First-principles data

At the PBEsol level, a (11-20) slab of B8 MgTe (slab thickness = 12.5 Å) shows a surface energy γ of 0.50 J/m^2. At the r2SCAN level, a (11-20) slab of HLaO (space group R-3m, rhombohedral) (slab thickness = 10.0 Å) shows a surface energy γ of 0.90 J/m^2. According to PBEsol, a (10-10) slab of CrRu$_{2}$ (space group P6$_{3}$/mmc, hexagonal) (slab thickness = 14.2 Å) has a surface energy γ of 3.08 J/m^2. According to HISS, a (0001) slab of Co$_{3}$Si$_{2}$ (space group P-3m1, trigonal) (slab thickness = 9.3 Å) (remark: doubtful: it includes the strain energy of another functional's geometry) has a surface energy γ of 2.35 J/m^2. At the PBEsol level, a (11-20) slab of IrRhSi$_{2}$Zn$_{4}$ (space group P-6m2, hexagonal) (slab thickness = 10.1 Å) (remark: doubtful: the cell's symmetry or starting geometry may have kept it from a lower structure) shows a surface energy γ of 1.68 J/m^2. According to mBEEF, a (010) slab of Al$_{3}$GaInSb$_{5}$ (space group Imm2, orthorhombic) (slab thickness = 8.8 Å) (remark: doubtful: it includes the strain energy of another functional's geometry) has a surface energy γ of 0.58 J/m^2. According to r2SCAN+rVV10, a (100) slab of Cr$_{7}$V (space group I4/mmm, tetragonal) (slab thickness = 4.0 Å) has a surface energy γ of 3.73 J/m^2. At the vdW-DF3-opt1 level, the (10-10) surface of Hf3Co2Zn3 (space group P-62m) (17.4 Å film) (remark: doubtful: it includes the strain energy of another functional's geometry) shows a surface energy γ of 2.44 J/m^2.